Within r2SCAN+rVV10, TaSn₂YN₄ [P3m1] is found to have an energy of formation of -0.80 eV/atom.

Within r2SCAN, aragonite calcium carbonate is found to have an energy of formation of -2.43 eV/atom. Experimentally, it has a formation enthalpy of -1207.4 kJ/mol (aragonite, 298 K, calorimetry).